| formula | space group | case | functional | remark | result |
|---|---|---|---|---|---|
| Ru2Si | Pnma | free-standing 0.44 nm thick (100) film, 10 atomic layers, both faces Ru-terminated and cut 0.18 Å above the next Si layer | RPBE on rescaled r²SCAN geometries | functionals differ widely on its moments | highest atom-resolved magnetic moment 0.20 μ_B; lowest site magnetic moment (largest moment taken as positive) -0.01 μ_B; signed sum of atomic magnetic moments in the 10-atom cell 0.86 μ_B |
| near-interfacial V_O in an amorphous ZrO2/Al2O3 bilayer, both layers amorphous | - | 5.7 Å into the amorphous ZrO2 from interface 1, at a site bonded to 3 Zr | HSE06 | one site in one model; the glass itself may hold the carrier; a lower structure may be missing; this method missed its lab check; includes rebonding | vertical transition level relative to the a-ZrO2 valence band maximum, q = +1 → +2 3.13 eV; E(q = +2, geometry of q = +1) − E(q = +2, relaxed geometry) 1.09 eV; 1D configuration coordinate offset ΔQ, charge states +2/+1 12.5 amu^½ Å |
| cassiterite (stannic oxide) | - | arsenic substituting for tin (As_Sn), in the growth that favours it most, with chemical potentials relative to the elements of -1.23 eV for As and -3.03 eV for Sn | r²SCAN with HSE06 band edges + a hydrogenic model with r²SCAN's band mass | not checked against measurements | formation energy E_f of the defect with charge 0 for a Fermi level at the top of the valence band 1.12 eV |
| gas-phase reaction Zr(CH3O)(MeCp)2(CH3) → Zr(MeCp)2(CH3) + CH3O | - | - | a collision-limit estimate on ωB97M(2)//PBE0-D3(BJ) with Lindemann falloff | not checked against measurements | log10(k_max / s⁻¹) at 300 °C in 100 Pa N2, with k_max an upper bound on the rate constant -19.6 |
| gas-phase reaction ZrCl3(OEt) → ZrHCl3 + MeCHO | - | - | PBE0-D3(BJ) | not checked against measurements | ΔH_298K for the reaction 275.2 kJ/mol; reaction entropy at a temperature of 298 K and a pressure of 1 bar 161 J/(mol K) |
| pentamolybdenum trisilicide | No. 140 | random vacancies on the Mo sublattice, 6.2 per 100 lattice sites, or 10% of the Mo sites | LDA on PBEsol geometries | - | density of states at the Fermi level 0.61 states/(eV atom) |
| silicon carbide | No. 186 | single Shockley stacking fault (1SSF) (3,1) on the (0001) plane, 4H polytype, Zhdanov numbers counted towards the Si face, under 2% compressive biaxial strain in the plane | HSE06 on r²SCAN geometries | - | electron potential energy discontinuity at the fault, positive if higher on the cation-face side 0.001 eV |
| reaction Al(EtCp)Cl* → AlCl* + (EtCp)* on Al/Co-terminated CoAl(110) | - | - | harmonic transition-state theory on RPBE//rev-vdW-DF2 | - | lg(k_fwd/s⁻¹) at 200 °C 7.8; lg(k_fwd/s⁻¹) at 300 °C 8.8; lg(k_fwd/s⁻¹) at 400 °C 9.5; log₁₀(k_−1/s⁻¹), reverse step, per site with θ = 1 for each reacting adsorbate, T = 300 °C 6.9 |